DFT results

- gaseous HfCl2(NEt2), name: dichloro(diethylamido)hafnium: ωB97X-D3(BJ) Hirshfeld spin population on the NEt2 ligand 0.03